Simulation summary

| formula | space group | case | method | remark | substitution energy [eV] |
|---|---|---|---|---|---|
| Pd<sub>2</sub>In<sub>3</sub> | P-3m1 | Ir<sub>Pd</sub> center, 1 in 12 | r2SCAN+SOC | doubtful: it includes the strain energy of another functional's geometry | 0.65 |
| CaSnF<sub>6</sub> | Fm-3m | Si<sub>Sn</sub> center, 1 in 4 | MACE-MPA-0 (machine-learned potential) | - | -2.98 |
| chalcopyrite cadmium silicon arsenide | - | Pd<sub>Si</sub> center, 1 in 8 | DFT (LDA) | doubtful: it includes the strain energy of another functional's geometry | 1.38 |
| In5GaP4Sb2 | Pm | Al substituting for In (site 1 of 5), 1 in 10 | LAK | doubtful: it includes the strain energy of another functional's geometry | -0.19 |
| pyrite-type lead(IV) oxide | - | Ir<sub>Pb</sub> center, 1 in 8 | vdW-DF-C09 | doubtful: it includes the strain energy of another functional's geometry | -0.38 |
| Mg12AuIn3 | P4/mmm | Cd substituting for In (site 1 of 2), 1 in 6 | MACE-MPA-0 (machine-learned potential) | - | 0.04 |
| Sc<sub>2</sub>RuNi | Fm-3m | Zr<sub>Sc</sub> center, 1 in 16 | MACE-MPA-0 (machine-learned potential) | - | 0.04 |
| MgSn<sub>2</sub> | R32 | Zn<sub>Mg</sub> center, 1 in 8 | DFT (LDA) | doubtful: it includes the strain energy of another functional's geometry | 0.57 |
| LaRhNiSi2 | I-4m2 | Cu substituting for Ni, 1 in 5 | DFT-PBEsol | - | 0.60 |
| In3AlAsSb3 | Amm2 | Si substituting for Al, 1 in 4 | DFT-HSE06 | - | 1.76 |
| HfZr4C2N3 | I4mm | Ti substituting for Zr (site 3 of 4), 1 in 20 | BEEF-vdW | doubtful: it includes the strain energy of another functional's geometry | 0.33 |
| Ni3V2O8 | Cmce | Bi substituting for Ni (site 1 of 2), 1 in 6 | DFT-HSE06 | doubtful: it includes the strain energy of another functional's geometry | 3.30 |
| 2H-vanadium disulfide | - | Ta<sub>V</sub> center, 1 in 8 | r2SCAN+D3(BJ) | - | -0.47 |
| Y<sub>3</sub>Sc<sub>2</sub>In<sub>2</sub>N<sub>7</sub> | Imm2 | Pb<sub>In</sub> center (site 2 of 2), 1 in 4 | AM05 | doubtful: it includes the strain energy of another functional's geometry | 2.13 |
| zinc-blende gallium(III) nitride | - | W<sub>Ga</sub> center, 1 in 16 | DFT (LDA) | doubtful: it includes the strain energy of another functional's geometry | 4.69 |
| cadmium cyanamide (CdCN<sub>2</sub>) | R-3m | Sn<sub>Cd</sub> center, 1 in 8 | PET-OMat-S (machine-learned potential) | - | 0.63 |
| Na<sub>2</sub>MnGeO<sub>4</sub> | Pc | Sb<sub>Mn</sub> center, 1 in 4 | DFT-HSE06 | - | 4.46 |
| stannite-type Cu<sub>2</sub>CdSnTe<sub>4</sub> | - | Mo<sub>Cd</sub> center, 1 in 4 | r2SCAN+rVV10 | - | 2.52 |
| VIr<sub>2</sub>Co | P4/mmm | Ti<sub>V</sub> center, 1 in 8 | DFT-PBEsol | - | -0.89 |
| Mn5Si3-type Y<sub>5</sub>Si<sub>3</sub> | - | Pd<sub>Si</sub> center, 1 in 12 | r2SCAN+SOC | - | 0.73 |
| c-boron nitride | - | Cd<sub>B</sub> center, 1 in 27 | rSCAN | doubtful: it includes the strain energy of another functional's geometry | 12.91 |
| Sr2PtPd3Si4 | C222 | In substituting for Pd (4-fold site), 1 in 9 | DFT (LDA) | doubtful: it includes the strain energy of another functional's geometry | 1.35 |
| Pt<sub>3</sub>In<sub>2</sub> | P6<sub>3</sub>/mmc | Ag<sub>Pt</sub> center, 1 in 24 | optB88-vdW | doubtful: it includes the strain energy of another functional's geometry | 0.73 |
| 6R-tantalum(IV) sulfide | R3m | Cr<sub>Ta</sub> center (site 1 of 2), 1 in 8 | DFT (LDA) | doubtful: it includes the strain energy of another functional's geometry | 1.70 |
| Co<sub>3</sub>Si | P6<sub>3</sub>/mmc | Al<sub>Si</sub> center, 1 in 6 | optB88-vdW | doubtful: it includes the strain energy of another functional's geometry | 0.64 |
| W<sub>3</sub>CrB<sub>4</sub> | P1 | C<sub>B</sub> center (site 4 of 4), 1 in 16 | rev-vdW-DF2 | doubtful: it includes the strain energy of another functional's geometry | 2.11 |
| YScAlInN<sub>4</sub> | Cm | C<sub>N</sub> center (next to 2 Al, 1 In, 1 Sc and 2 Y), 1 in 16 | DFT-r2SCAN | - | 3.65 |
| MoRh<sub>6</sub>Sn | P4/mmm | Bi<sub>Sn</sub> center, 1 in 4 | r2SCAN+SOC | doubtful: it includes the strain energy of another functional's geometry | 1.46 |
| SrAgCu | I-4m2 | Mn<sub>Cu</sub> center, 1 in 10 | MACE-MPA-0 (machine-learned potential) | - | 1.14 |
| epsilon-indium sulphide | - | Cr<sub>In</sub> center, 1 in 12 | DFT-PBEsol | - | 0.01 |
| PdSe2 | Pa-3 | Mg substituting for Pd, 1 in 8 | rev-vdW-DF2 | doubtful: it includes the strain energy of another functional's geometry | -1.37 |
| MnFePtNi5 | Pmmm | Mo substituting for Mn, 1 in 4 | PET-OMat-S (machine-learned potential) | - | 0.45 |